crystal; symmetry; functional; net moment per magnetic atom with spins free to turn [μB]
cubic Cs3Fe3Ru4O16; P-43m, No. 215; r2SCAN+U; 0.43